Simulation summary

the (100) Ni₂GaSb surface [Pmn2₁] (5.5 Å thick film) was studied in DFT-PBE, where its work function φ equals 4.70 eV. Within WC, the (112̄0) ordered AlAs₀.₅Sb₀.₅ surface [R3m] (6.2 Å thick film) (remark: doubtful) is found to have a work function φ of 4.98 eV. Within r2SCAN+SOC, the (111) surface of NaTh3 [Pm-3m] (5.7 Å film) is found to have a work function φ of 3.49 eV. Within DFT-r2SCAN, the (100) surface of D022 VAl3 [I4/mmm] (3.8 Å film) is found to have a work function φ of 4.52 eV. Within DFT-r2SCAN, the (001) AgFeAs surface [P4/nmm] (18.0 Å thick film) (remark: doubtful) is found to have a work function φ of 3.50 eV. Within vdW-DF-cx, a (010)-cut slab of CoPtSi₂ (slab thickness of about 12 Å, surface indexed in the ordered cell) is found to have a work function φ of 4.87 eV. the (010) TaWO₄ surface [Cmmm] (3.6 Å thick film) was studied in DFT-PBEsol, where its work function φ equals 5.30 eV. Within DFT-PBE, the (11-20) surface of AgCrSe2 [R3m] (5.6 Å film) is found to have a work function φ of 5.04 eV. the (001) HfZr₂N₃ surface [Immm] (4.8 Å thick film) was studied in DFT-PBE, where its work function φ equals 3.08 eV. Within DFT-r2SCAN, the (010) surface of W3Mo2Si10 [Fmmm] (7.8 Å film) is found to have a work function φ of 4.59 eV. A (101) film of TiH2 (about 8 Å thick) was studied in revPBE, where its work function φ equals 3.94 eV. Within RPBE, the (110) ordered K₀.₅Na₀.₅Au surface [P4/mmm] (10.7 Å thick film) is found to have a work function φ of 2.53 eV. A (111)-cut slab of In (indium) (thickness of about 10 Å, with substitution of the outermost In by Mg) was studied in DFT-PBE, where its work function φ equals 3.96 eV. Germanium replacing antimony (site 1 of 2) in a sheet of ordered BiSbS₁.₅Te₁.₅ (substituted fraction x = 1/4) was studied in DFT-PBE, where its work function φ equals 5.32 eV. the (100) Ni₃Fe surface [I4/mmm] (3.5 Å thick film) was studied in DFT-PBE, where its work function φ equals 4.71 eV. Within PBE+D3(BJ), a 2D sheet of TiS₂ (titanium disulfide) [P3̄m1] (5 layers thick) is found to have a work function φ of 5.83 eV. Within DFT-PBEsol, the (010) TiPdSi₂ surface [Pmc2₁] (14.3 Å thick film) is found to have a work function φ of 4.72 eV. the (112̄0) Ti₂Sn surface [P6₃/mmc] (9.4 Å thick film) was studied in DFT-PBE, where its work function φ equals 4.26 eV. The (010) facet of Ca₂CuO₃ (dicalcium cuprate) [Immm] (3.8 Å thick film) was studied in revPBE, where its work function φ equals 3.50 eV. Within DFT-PBE, the (100) Ti₃TaNi₂Al₆ surface [P2/m] (20.2 Å thick film) is found to have a work function φ of 4.66 eV. Within DFT-r2SCAN, the (112̄0) hexagonal tungsten mononitride surface [P6̄m2] (7.1 Å thick film) is found to have a work function φ of 4.54 eV. Experiment gives WN (phase not stated) a work function of 5 eV. Within PBE+D3(BJ), the (111) NaTl-type LiZn surface [Fd3̄m] (14.2 Å thick film) is found to have a work function φ of 2.94 eV. the (110) Heusler NbRu₂Al surface (4.3 Å thick film) was studied in optB88-vdW, where its work function φ equals 4.93 eV. A (111)-cut slab of Ni (nickel) (film thickness ~10 Å) was studied in DFT-PBE, where its work function φ equals 5.06 eV.